{"compound": "alpha-Al2O3", "space_group": "R-3c", "system": "La on Al's site next to Y on Al's site, charge +1, spin 1/2, about C1 symmetry, nucleus: Y with 10 O at 2.02 to 3.06 Å, part of the defect, 2.51 Å from the atom with the most spin", "method": "r2SCAN on HSE06 geometries", "remark": "the isotropic part lacks core polarization", "isotropic part of the ⁸⁹Y hyperfine tensor [MHz]": 5.75, "anisotropic ⁸⁹Y hyperfine parameter b (A∥ = a + 2b) [MHz]": -0.45}
{"compound": "cubic Y2O3", "space_group": "Ia-3", "system": "Si on Y's site next to Zr on Y's site, charge +1, spin 1/2, on the Y site with 6 O at a mean 2.28 Å and the Y site with 6 O at a mean 2.28 Å, about C1 symmetry, nucleus: Y with 6 O at 2.21 to 2.66 Å, 3.98 Å from the atom with the most spin", "method": "DD-PBE0 on HSE06 geometries", "remark": "hardly checked against measurements for such a metal; this charge is never the stable one; the isotropic part lacks core polarization", "isotropic part of the ⁸⁹Y hyperfine tensor [MHz]": -33.3, "anisotropic ⁸⁹Y hyperfine parameter b (A∥ = a + 2b) [MHz]": -3.12}
{"compound": "monoclinic ZrO2", "system": "Y_Zr–H_i complex, charge -1, spin 1/2, about C1 symmetry, nucleus: Y with 7 O at 2.16 to 2.36 Å, part of the defect, 4.25 Å from the atom with the most spin", "method": "r2SCAN on HSE06 geometries", "remark": "hardly checked against measurements for such a metal; this charge is never the stable one; the isotropic part lacks core polarization", "isotropic part of the ⁸⁹Y hyperfine tensor [MHz]": -0.02, "anisotropic ⁸⁹Y hyperfine parameter b (A∥ = a + 2b) [MHz]": -0.04}